[DFT (r2SCAN)] MoMn2 [P63/mmc] (remark: metallic, and in good metals electrons carry most of the heat): ratio of bulk to shear moduli (K/G) = 1.04, speed of sound (longitudinal) = 5.36 km s⁻¹, transverse acoustic velocity = 3.48 km s⁻¹, average acoustic velocity = 3.81 km s⁻¹, Debye temperature = 477 K, minimum lattice thermal conductivity = 1.2 W m⁻¹ K⁻¹